{"formula": "Al2InZr", "sg": "P4/mmm, No. 123", "xc": "r2SCAN", "electron occupation of the 3p subshell per aluminum atom": 2.0, "Al 3p-band center vs. EF (occupied states) [eV]": -4.05}